DFT results

the second intermediate in the aqueous cleavage of the In-O bond of In(OH)2(H2O)-OIn(OH)2(H2O) (a cluster model of In2O3) by HF2⁻ with NH4⁺, 3 further explicit waters, etchant at 1 mol/L, its parts already together, a path on which the metal first binds the new group; at this point: with the bond whole and a new group other than water on the metal; ωB97M-V/SMD//B3LYP-D4; Wiberg bond index of the In–O bond to the leaving group 0.35; intrinsic atomic orbital (IAO) charge on the In center 1.58 e; IAO partial charge of the leaving oxygen atom -0.91 e